Within RPA, on RPBE's structures, a (10-10) slab of kotulskite (PdTe) in P6$_3$/mmc, #194 is found to have an E$_{ads}$^RPA(OH) of 1.11 eV. CaMg7Ni2O10 in C2/m was studied in r2SCAN+U+rVV10, where its largest site-resolved magnetic moment equals 1.65 Bohr magnetons, its net magnetization equals 0.00 T and its energy gain of the FM state over the most stable alternative spin configuration equals -108 meV per magnetic atom.